Within HSE06 hybrid DFT, the (11-20) facet of La2CoNiO6 (R-3, No. 148) (film thickness 8.1 Å) (remark: doubtful: it includes the strain energy of another functional's geometry) is found to have a surface energy γ of 1.04 J/m2. The (110) facet of AgCu3 (P4/mmm, No. 123) (film thickness 7.6 Å) was studied in r2SCAN meta-GGA, where its surface energy γ equals 1.39 J/m2. The (100) facet of Sr2AlBiO6 (I4/m, No. 87) (film thickness 11.1 Å) was studied in r2SCAN+rVV10, where its surface energy γ equals 1.50 J/m2. The (100) facet of YRh2As2 (P4/nmm, No. 129) (film thickness 6.2 Å) was studied in r2SCAN meta-GGA, where its surface energy γ equals 1.11 J/m2.